Calculations on CH2CH2OH adsorbed on Ru(0001) precovered with 9.8 CO per nm² (1.02 nm² cell) with rev-vdW-DF2 yield an O-H bond length of the adsorbed species of 0.98 Å. Calculations on H2O adsorbed on Ir(111) precovered with 2.5 Me-amd per nm² (1.61 nm² cell, Me-amd: N,N'-dimethylacetamidinate) with rev-vdW-DF2 yield an O-H bond length of the adsorbed species of 0.98 Å.